Simulation summary

Crystal, System, Method, Remark, Transition-state energy (relative to the separated reactants) [eV], Activation barrier (from the adsorbed state) [eV], Reaction energy (from the separated reactants to the adsorbed products) [eV]
clean Mo(110) surface, "reaction TaCl5 → TaCl4* + Cl* at a full inhibitor layer of aniline (bound by aniline → C6H6N* + ½ H2; 2.6 per nm²), less one molecule per cell,, cell footprint 1.54 nm²", r²SCAN+rVV10, not checked against measurements, -3.15, 0.73, -3.45